## monoclinic SnSi₅Ge₆ (Pm), neutral Si-on-Ge antisite (SiGe) (site 6 of 6), relative to the pure elements, supercell of 24 atoms
r²SCAN results
E_f: 0.01 eV

## rhombohedral In₂CTe (R3m), (112̄0)-oriented surface, 5.9 Å thick layer
PBEsol results
surface energy per unit area: 0.65 J/m²